Simulation summary

crystal; system; functional; remark; result
bare Ru(0001); "surface Ru atom (bonded to H and 9 Ru, and to Al of the adsorbate; level with the adsorbate-free surface's top heavy atom) beside reacted AlHMe2 (split into CH4Al (on Ru) and CH3 (on Ru)), coverage 0.99 per nm²"; PBEsol ΔSCF on r2SCAN+rVV10 geometries; "its lab check passed, but had no case like this; other products may be lower"; "Ru 3d5/2 core-level binding energy relative to EF (calibrated against one experimental peak) 279.75 eV; Ru 3d5/2 chemical shift referenced to the substrate's own Ru 3d5/2 line -0.24 eV"
bare, unpassivated (110) RuAl; "surface Ru atom (bonded to H, 6 Al and 4 Ru, and to C of the adsorbate; 0.1 Å above the adsorbate-free surface's top heavy atom; one of 2 alike) beside reacted Ru(EtCp)2 (split into C14H17Ru (on Al and Ru) and H (on Ru)), coverage = 1.00/nm2"; PBEsol ΔSCF on r2SCAN+rVV10 geometries; "its lab check passed, but had no case like this; its calibration, in a metal, may not carry over; other products may be lower"; Ru 3d5/2 core-level binding energy relative to EF (calibrated against one experimental peak) 278.88 eV